Calculated properties

Ge5SiP6, two-dimensional crystal, +1.2% biaxial strain in its plane; PBE; orientationally averaged effective hole mass (harmonic average) 2.716 m0
SnGe2Si3N8 (space group Pm), +2.4% biaxial strain in the (001) plane; GLLB-SC (remark: doubtful); orientationally averaged effective hole mass (harmonic average) 1.562 m0
CaCo2S4 (space group No. 227); PBEsol (remark: doubtful); orientationally averaged effective hole mass (harmonic average) 1.607 m0
YInAl2N4 (space group No. 160); WC; orientationally averaged effective hole mass (harmonic average) 0.650 m0
ordered InSe0.5S0.5 (space group No. 187); LDA; orientationally averaged effective hole mass (harmonic average) 0.121 m0
Tl3AsSe2S (space group No. 8), +2.25% biaxial strain in the (001) plane; RPBE; orientationally averaged effective hole mass (harmonic average) 0.708 m0; elastic strain energy 0.640 meV atom⁻¹; mean in-plane stress σ∥ (positive = tensile) 0.062 GPa
Pb4AsTe2Br (space group No. 1), P1 order; PBE (remark: doubtful: the gap is so narrow that the bands may be inverted); orientationally averaged effective hole mass (harmonic average) 0.129 m0
Mg4PbSiO8 (space group No. 216), +3% biaxial strain in the (111) plane, other dimensions held; PBEsol (remark: doubtful); orientationally averaged effective hole mass (harmonic average) 3.323 m0